DFT results

Compound	Space group	Case	Method	Result
Y11AgNb3ReO28	P1	(12-2) surface	r2SCAN	specific surface energy 0.86 J/m2
Cd$_{2}$ZnTe$_{2}$Se	No. 36	-	r2SCAN+rVV10	magnetic moment per atom 0.00 Bohr magnetons per atom
lithium tantalum oxide LiTaO$_{2}$	No. 194	(0001) facet	r2SCAN	ionisation energy 1.60 eV
yttrium orthoscandate	No. 62	(010) facet	r2SCAN	specific surface energy 1.43 J/m2
HfZrSe$_{2}$S$_{2}$	No. 156	-	r2SCAN+rVV10	magnetic moment per atom 0.00 Bohr magnetons per atom
Sr$_{6}$GeAsN$_{2}$	No. 31	-	r2SCAN	bulk modulus B 47 GPa
In2VO4(AsO4)	Amm2	neutral O vacancy	B3LYP	change in net magnetic moment per vacancy 0.00 μ_B
magnesium cadmium telluride MgCd$_{2}$Te$_{3}$	No. 44	In on the Cd site	derived from HSE06, and from the study of a defect (r2SCAN, against HSE06's band edges, with one trapped carrier's self-interaction removed)	formation energy of the ionized donor at the CBM 1.07 eV